[r2SCAN+rVV10] low-cristobalite SiO₂(101) (single-silanol coverage: 4.9 nm⁻²), band of the antisymmetric deformation of CH3 bonded to Al (6 modes per cell) at the reacting site after the step O-SiMe3* + [AlMe2(OiPr)]2 → O-Al2Me3(OiPr)2* + SiMe4 (earlier: SiMe3(NMe2) binds at O-H and loses NMe2 as HNMe2), A_cell = 1.6 nm² (remark: such values missed their lab check in r2SCAN+rVV10; the product may have lower forms): harmonic wave number of the lowest-energy mode in the band = 1435 cm-1, highest harmonic frequency in the band = 1457 cm-1